{"compound": "orthorhombic intermetallic Ti₂Nb₂FeAl₇", "space_group": "Imm2", "method": "r²SCAN", "volume [Å3/atom]": 15}